BiSbTe3 in P21/m by r2SCAN+rVV10 → electron band mass 0.18 m0
monoclinic BaTeO3 (barium tellurite) in P2_1, monoclinic by r2SCAN → electron band mass 3.90 m0
monoclinic K2BaZn2S4 in C2/m, monoclinic by r2SCAN+rVV10 → electron band mass 0.35 m0
orthorhombic Bi2OS2 in Cmc2_1, orthorhombic by r2SCAN → electron band mass 0.50 m0
orthorhombic RbK2CdF5 in Immm, orthorhombic by r2SCAN → electron band mass 0.56 m0
monoclinic CsZrSe2F in P2_1/m, monoclinic by r2SCAN+rVV10 → electron band mass 0.96 m0
monoclinic C2H4O2N2 in P2_1/c, monoclinic by r2SCAN+rVV10 → electron band mass 1.30 m0
Na3ZnH5 in I4/mcm by r2SCAN → electron band mass 0.87 m0
monoclinic Rb2Ti4O9 (rubidium tetratitanate) in C2/m, monoclinic by r2SCAN → electron band mass 2.90 m0
CsK2IrO2 in Pnnm by r2SCAN+rVV10 → electron band mass 17.00 m0
tetragonal Ba4Sb2O in I4mm, tetragonal by r2SCAN+rVV10 → electron band mass 0.26 m0
monoclinic C8H16N4O5 in P2_1, monoclinic by r2SCAN+rVV10 → electron band mass 14.00 m0